Calculated properties

Formula; Symmetry; Method; Remark; Energy of mixing from YbSb2O4Br and YbSb2O4Cl in the P4/mmm structure [meV/atom]
tetragonal ordered YbSb₂O₄Br₀.₅Cl₀.₅; I4/mmm; hybrid DFT (HSE06); doubtful: it includes the strain energy of another functional's geometry; -2.133